Computed values

| Crystal | System | Functional | Remark | log10 of the O-O bond-switching rate per second to another O pair over the lowest barrier, charge 0, T = 100 °C | log10 of the O-O bond-switching rate per second to another O pair over the lowest barrier, charge 0, T = 250 °C | log10 of the O-O bond-switching rate per second to another O pair over the lowest barrier, charge 0, T = 400 °C |
|---|---|---|---|---|---|---|
| interstitial oxygen in amorphous gallium zinc oxide (Ga:Zn = 1:5) | mean across sites | HISS + transition-state theory with r²SCAN prefactors | a learned potential made the glass; not checked against measurements; it may sooner change its charge at most sites; a lower hop is often missed | -11.7 | -4.6 | -0.6 |